Calculated properties

Task: estimate the ωB97M-V/SMD//B3LYP-D4 with no outer waters result for [Hg(CH₃N₅)(OH)(H₂O)₂]⁺ in aqueous solution (distorted seesaw, singlet, ligand bound by 1 ring N, protonated at ring N; ligand, in any protonation state: 5-aminotetrazolate).
Answer: IAO net charge q(Hg) 1.37 e, intrinsic atomic orbital charge on the 5-aminotetrazolate ligand 0.20 e, IAO partial charge of the OH ligand -0.65 e, mean IAO partial charge on the H₂O ligands 0.04 e and IAO partial charge of the most positively charged hydrogen atom 0.427 e